DFT results

BiGeK (P63mc); PET-OMat-S (machine-learned potential); lowest optical phonon at the zone centre (negative if imaginary): 27.34 cm⁻¹
V3W2Al intermetallic (P4/mmm); PET-OMat-S (machine-learned potential); lowest optical phonon at the zone centre (negative if imaginary): 97.59 cm⁻¹
ZnLa5S8 (zinc lanthanum sulfide) (I-4); PET-OMat-S (machine-learned potential); lowest optical phonon at the zone centre (negative if imaginary): -43.72 cm⁻¹
Ca3Ag2Sn (P4/mmm); hybrid DFT (HSE06); lowest optical phonon at the zone centre (negative if imaginary): 61.15 cm⁻¹
Cr3Ru7 (C2/m); SevenNet-0 (machine-learned potential); lowest optical phonon at the zone centre (negative if imaginary): 51.72 cm⁻¹
Ag7Al intermetallic (Pmmm); PET-OMAD-S (machine-learned potential); lowest optical phonon at the zone centre (negative if imaginary): 60.12 cm⁻¹
Al4GaN2P4Sb (Cm); DFT-PBEsol; lowest optical phonon at the zone centre (negative if imaginary): 68.36 cm⁻¹
HoFe3B2 (holmium iron boride) (P6/mmm); MACE-MPA-0 (machine-learned potential); lowest optical phonon at the zone centre (negative if imaginary): 140.4 cm⁻¹